First-principles data

compound & space group & case & method & remark & result \\
\hline
4H-SiC & P63mc & Sc on Si's site, on the 2a site with 4 C neighbours at a mean 1.88 Å & r2SCAN & - & unpaired-spin count for q = 0 1; unpaired-spin count for q = -1 0.0 \\
clean W(110) & - & surface W atom (bonded to 10 W, and to C of the adsorbate; level with the adsorbate-free surface's top heavy atom; one of 2 alike) beside the adsorbed product of the step RuCp2 → Ru(C5H5)* + C5H5*, coverage 0.88 per nm² & r²SCAN+rVV10 & the product may have lower forms & minimum W–W bond length 2.64 angstrom; longest W–W bond length 3.23 angstrom; W–C bond length to the adsorbate 2.38 angstrom \\
H atom transfer from adsorbed N(CH₃)₂ to the Si-terminated C54-TiSi₂(111) surface, leaving CH₃NCH₂* & - & - & r²SCAN+rVV10//rev-vdW-DF2 & not checked against measurements & energy of reaction with all species adsorbed separately 0.12 eV \\
gas-phase dissociation GeCl4(NHMe2) → GeCl3(NHMe2) + Cl & - & - & ωB97M-V//ωB97X-D3(BJ) & not checked against measurements & bond dissociation energy at 0 K 3.26 eV \\
reaction Ir(Cp)* + H* → Ir* + CpH* on Ir(211) & - & - & r²SCAN+rVV10//rev-vdW-DF2 & this method puts whole depositions too far uphill & energy of reaction with all species adsorbed separately 0.32 eV \\
pristine (100) surface of TiN & - & reaction iPrOH → OiPr* + H* (by O-H scission, with the H going to the surface's N; iPrOH = isopropanol), 1.16 nm² cell & r²SCAN+rVV10 & this method missed its lab check on barriers & saddle-point energy relative to the isolated reactants -0.59 eV \\
solid Rh(C6H10)(C5H5) (C6H10 has SMILES C=CCCC=C) & - & molecular crystal, space group Pc, 2 formula units per primitive cell, hypothetical packing copied from the Co analogue, an ordered model of a disordered crystal & rev-vdW-DF2 & - & d_avg(Rh–C) 2.198 angstrom; shortest intermolecular C···H distance 2.65 angstrom; minimum intermolecular H–H distance 2.11 angstrom; minimum intermolecular C–C distance 3.54 angstrom; shortest intermolecular Rh···C distance 3.91 angstrom \\
the gas-phase dissociative electron attachment e⁻ + ZrO(OH) → ZrO + OH⁻ & - & - & CCSD(T)//ωB97X-D3(BJ) & not checked against measurements; a ground state's spin is unsure & thermochemical threshold at 0 K 3.33 eV \\
amorphous In-Ga-Zn-O (In:Ga:Zn = 1:3:6) & - & Ga atom (bonded to 6 O at 1.91 to 2.10 Å), defect-free, quenched sample 3 & r²SCAN with semicore states & such values missed their lab check; a learned potential made the glass & C_Q (e²qQ/h) of ⁷¹Ga 7.1 MHz \\
Ir adatom on free-standing single-layer hexagonal BN with a four-atom vacancy (one N plus its three nearest neighbours) and 6 O-substituted rim atoms & - & where it lands & r²SCAN+rVV10 & this method missed its lab check & atom-to-midplane distance of the sheet 1.93 angstrom \\
TiAl & P4/mmm, No. 123 & L10 structure, in tension along [001], other stresses relaxed & r2SCAN & past the first instability in r2SCAN & lateral strain in the [100] direction at 35% elongation -5.4 %; lateral strain in the [100] direction at 37.5% elongation -5.5 %; lateral strain in the [100] direction at 40% elongation -5.6 %; lateral strain in the [100] direction at 42.5% elongation -5.7 %; lateral strain in the [100] direction at 45% elongation -5.8 % \\
amorphous InGaZnO₄ generated with a cooling rate of 270 K/ps & - & Zn atom (bonded to 5 O at 1.94 to 2.19 Å), defect-free, quenched sample 8 & r²SCAN with semicore states & such values missed their lab check; a learned potential made the glass & ⁶⁷Zn NMR quadrupolar coupling parameter C_Q -23.4 MHz \\
Ni(PF₃) adsorbed on NiAl(110) exposing both Al and Ni atoms & - & - & rev-vdW-DF2 & - & net charge of the adsorbed species by Bader analysis -0.53 e; work function shift on adsorption at 1 adsorbate per 0.94 nm² 0.26 eV; highest harmonic vibrational frequency of the adsorbate 817 cm-1 \\
amorphous HfO₂ with 6.7 OH/nm² & - & reaction O-H* + HfCp2Cl2 → O-Hf(C5H5)2Cl* + HCl (HfCp2Cl2 = dichlorobis(cyclopentadienyl)hafnium) at a full inhibitor layer of acetylacetone (enol) (bound by Hacac + OH* → C5H7O2* + H2O; 3.3 per nm²), less one molecule per cell,, 1.19 nm² cell & HSE06-D3(BJ)//r²SCAN+rVV10 & not checked against measurements; a higher saddle may lie on the way; from a constrained structure, not a true saddle; one patch of a glass that a learned potential made; the true top may be higher & saddle-point energy relative to the isolated reactants 2.48 eV; activation barrier from the adsorbed state 3.25 eV; ETS(inhibited) − ETS(uninhibited), each at its best site 3.29 eV \\
the gas-phase dissociative electron attachment e⁻ + SiHMe2Cl → SiHMe2⁻ + Cl & - & - & B2GP-PLYP-D3(BJ)//ωB97X-D3(BJ) & not checked against measurements & thermochemical threshold at 0 K 4.05 eV \\
gas-phase dissociative electron attachment e⁻ + PH2(OMe) → PH(OMe)⁻ + H & - & - & B2GP-PLYP-D3(BJ)//ωB97X-D3(BJ) & not checked against measurements & thermochemical threshold at 0 K 2.48 eV \\
polar orthorhombic (Pca21) ZrO2 & - & (111) film at +2% biaxial strain, uniform polarization reversal with the polar and spacer layers swapping roles & HSE06 on r²SCAN+rVV10 geometries & not checked against measurements; may be too low, as this method's own top may lie elsewhere; another path to the same state is lower & switching barrier Eb 41.7 meV per formula unit \\
alpha-Al₂O₃ & R3̄c, No. 167 & substitutional Zr impurity at the Al site, charge -1, spin 1, about C3 symmetry, nucleus: O with 4 Al at 1.86 to 2.00 Å, 3.27 Å from the atom with the most spin, mean of 3 alike & HSE06 & - & smallest-magnitude principal value of the ¹⁷O hyperfine tensor -1.57 MHz; oxygen-17 hyperfine interaction tensor eigenvalue with the middle absolute value -1.60 MHz; ¹⁷O A-tensor eigenvalue of largest magnitude -2.85 MHz; core contribution to the ¹⁷O Fermi contact term 0.10 MHz \\
gas-phase ion-pair formation e⁻ + MoOCl(NMe2) → MoO(NMe2)⁺ + Cl⁻ + e⁻ & - & - & ωB97M-V//ωB97X-D3(BJ) & not checked against measurements; a ground state's spin is unsure & thermochemical threshold at 0 K 8.01 eV \\
Si nitride Si-N bond cleavage by F⁻ (Si(OH)F₂-NHSiH₃ cluster, water as solvent) & - & 3 further explicit waters, etchant at 1 mol/L, associative path & DLPNO-CCSD(T)/CBS//B3LYP-D4 plus ωB97M-V/SMD solvation & this method missed its lab check & relative Gibbs energy of intermediate 3 (adduct, 25 °C, separated reactants = 0) -3.6 kJ mol⁻¹; Gibbs free energy change at 25 °C on going from the separated reactants to transition state 4 (breaking of the Si-N bond) 6.5 kJ mol⁻¹; free energy of the product complex with respect to the isolated reactants at 25 °C -31.4 kJ mol⁻¹ \\
Al₄Ca & I4/mmm, No. 139 & Al self-interstitial & RPBE + transition-state theory with r²SCAN vibrations & the same calculation in r2SCAN missed its lab check on diffusion in compounds & log10 Dd ∥ c (defect diffusivity in cm²/s, T = 300 °C) -6.8 \\
the reaction AlClI3* → AlClI2* + I* on Al/Ir-terminated IrAl(110) & - & - & harmonic transition-state theory on rev-vdW-DF2 & this method missed its lab check on barriers; a bond is so stretched that an adsorbate may be little more than its pieces; the saddle has no imaginary mode on a rigid slab; further bonds break past the saddle & log10(k1/s⁻¹), forward step, T = 200 °C 12.0; log10(k1/s⁻¹), forward step, T = 300 °C 12.0; log10(k1/s⁻¹), forward step, T = 400 °C 12.0 \\
RhCl(PF₃)₂ adsorbed on Rh(111) already carrying 6.4 Cl adatoms per square nanometre & - & 1.57 nm² cell & r²SCAN+rVV10//rev-vdW-DF2 & the same calculation in rev-vdW-DF2 missed its lab check on clean surfaces; it may split as it lands; the slab's lower magnetic state isn't used & adsorption energy penalty vs. the clean surface (positive = weaker binding) 1.72 eV \\
SiH4 adsorbed on GaAs(100)-(2×2), ending in As-S pairs & - & coverage 0.78 per nm², intact & rev-vdW-DF2//r²SCAN+rVV10 & not checked against measurements & energy of adsorption, negative when adsorption is favorable -0.28 eV \\
amorphous TiO₂ with 4.1 OH/nm² & - & HfCl4 adsorbed on a full inhibitor layer of trimethoxy(propyl)silane (bound by Si(nPr)(OMe)3 + H* → SiC5H13O2* + CH4O; 2.0 per nm²), 1.46 nm² cell, gas at 10 Pa & transition-state theory on r²SCAN+rVV10 & not checked against measurements; it binds more strongly between the inhibitors; one patch of a glass that a learned potential made; with estimated vibrations & base-10 logarithm of the equilibrium fractional coverage of the intact adsorbate at 250 °C, without reactions -0.7 \\
clean NiSi(010) slab (Miller indices referred to the Pnma cell with b shortest) & - & surface Ni atom (bonded to 4 Si, and to C of the adsorbate; 0.2 Å above the adsorbate-free surface's top heavy atom) beside intact adsorbed Mo(CO)6, coverage 0.89 per nm² & r²SCAN ΔSCF on r²SCAN+rVV10 geometries & its lab check passed, but had no case like this; the thin slab distorts; the surface is metastable, as it has a lower form; its calibration, in a metal, may not carry over; at best metastable, as a reacted form is lower; a bond of the surface opens & Ni 2p3/2 core-level binding energy (CLBE, Fermi-level reference, aligned to one measured peak) 853.70 eV \\
amorphous In-Ga-Zn-O (In:Ga:Zn = 3:1:2) & - & In atom (with a share of the trapped electrons; neighbours O at 2.11, 2.13 and 2.25 Å; nearest metal Zn at 2.76 Å; 2.4 Å from the defect) at interstitial H (charge -1; as a hydroxyl; nearest metals Zn at 2.2 Å, In at 2.4 Å, In at 2.6 Å, In at 2.7 Å and Ga at 3.0 Å) & r2SCAN & such values missed their lab check, which had only other elements; a learned potential made the glass; metals trap two of the electrons, and in HSE06 such forms are almost never as stable as charge +1 & ¹¹⁵In quadrupole coupling C_Q (eQV_zz/h) -410 MHz; η (EFG) 0.50 \\
amorphous SiO₂ with 4.1 OH/nm² & - & WCl5 adsorbed on a full inhibitor layer of bis(dimethylamino)dimethylsilane (bound by SiMe2(NMe2)2 + H* → SiC4H12N* + C2H7N; 2.1 per nm²), 1.45 nm² cell, gas at 10 Pa & transition-state theory on r²SCAN+rVV10 & not checked against measurements; one patch of a glass that a learned potential made; the slab has a lower form; with estimated vibrations & base-10 logarithm of the equilibrium fractional coverage of the intact adsorbate at 400 °C, without reactions -5.6 \\
hydrogenated a-Si containing 10 atomic percent hydrogen (represented by H₁₂Si₁₀₈) & - & reaction Si-H + HF → Si-F + H2 of one molecule with one Si-H bond, at one 1.49 Å bond picked for a low transition state, with the attacked Si bonded to H at 1.49, H at 1.49, Si at 2.30 and Si at 2.30 Å, and the leaving H to Si at 1.49 Å, the 1st of 2 such & PBE0-D3(BJ) on r²SCAN+rVV10 geometries & the same calculation in r2SCAN+rVV10 missed its lab check on reaction energies; a learned potential made the glass; some cells of the glass have a lower form & energy change on reaction (starting from the free gas and the empty glass, by-product lost to the gas phase, negative if energetically favoured) -0.78 eV \\
transition state of the gas-phase reaction Hf(CH3O)3Cp + Si(OH)(CH3)(OSiH3)2 → Hf(OSi(CH3)(OSiH3)2)(CH3O)2Cp + CH3OH & - & singlet path; second reactant: a molecular model of a silanol beside a methyl; surface modeled: a low-k organosilicate & ωB97X-D3(BJ) & - & imaginary frequency ν‡ (absolute value) 715 cm-1; Σq_Hirshfeld (atoms of reactant 1) 0.10 e \\
Ge–Si bond oxidation in Ge(OH)₃-SiH₃ (SiGe cluster model) by aqueous H₂O₂ & - & 3 further explicit waters, etchant at 1 mol/L, multistep oxidation & ωB97M-V/SMD//B3LYP-D4 & this method missed its lab check & Gibbs energy of the third intermediate relative to the separated reactants (with the bond broken and nothing in its place, 25 °C) 15.5 kJ/mol; Gibbs energy of the fourth intermediate relative to the separated reactants (with the bond broken and nothing in its place, 25 °C) -26.5 kJ/mol; Gibbs energy of the fifth transition state relative to the separated reactants (Ge-O forms, O-O breaks and H transfer, 25 °C) 70.8 kJ/mol; free energy of the product complex with respect to the isolated reactants at 25 °C -426.5 kJ mol⁻¹ \\
amorphous In-Ga-Zn-O (In:Ga:Zn = 4:1:1) & - & O atom (bonded to 3 In and 1 Ga at 1.89 to 2.40 Å), defect-free, quenched sample 4 & r2SCAN & such values missed their lab check; a learned potential made the glass & NQCC C_Q for ¹⁷O -1.73 MHz; η (EFG) 0.45 \\